IrPdSi2 in P4/mmm
functional: PBEsol
wavenumber of the lowest-lying optical phonon at the Brillouin zone centre (negative if imaginary): 60.36 cm^-1

rhombohedral B2 O6 Sn1 Sr1 in R-3, in the CaB<sub>2</sub>SnO<sub>6</sub> lattice
functional: GLLB-SC
theoretical band gap: 7.47 eV

monoclinic Li1 Na2 O6 Rh3 in C2/m
functional: PBEsol
v<sub>t</sub> (polycrystal): 3.258 km s⁻¹
elastic Debye temperature θ<sub>D</sub>: 496.7 K

cubic Li2 Na1 Sb1 in Fm-3m
functional: r2SCAN
atomic volume: 19.7 Å3/atom

cubic Rb3 W1 in Fm-3m
functional: PBEsol
formation energy per atom: 2.08 eV per atom

rhombohedral Al1 C1 Nb1 in R3m
functional: r2SCAN+SOC
density of states N(E) averaged over approximately E<sub>F</sub> ± 0.2 eV: 0.190 states/eV per atom
mean Fermi speed: 5.903 10⁵ m/s

WMoN2 in P3m1
functional: PET-OMat-S (machine-learned potential)
incompressibility: 277 GPa

orthorhombic Se1 Zn1 in Cmc2<sub>1</sub>
functional: PET-OMAD-S (machine-learned potential)
incompressibility: 64 GPa
observed: Se1 Zn1 (cubic, F-43m): bulk modulus = 59.5 GPa (single crystal, 298 K, from single-crystal elastic constants at constant E)